{"formula": "SiCl4 adsorbed on bare α-Al2O3(0001)", "case": "coverage 0.73 per nm², intact", "xc": "r2SCAN+rVV10", "remark": "at best metastable, as a reacted form is lower in r2SCAN+rVV10", "minimum Cl-Al distance between adsorbate Cl and surface Al [Å]": 2.48, "largest-magnitude change in Si-Cl bond length on adsorption (signed) [Å]": 0.064}